According to r²SCAN+rVV10, ZnPt(CN)6 (Fm-3m) has a V/N of 21.0 A^3/atom.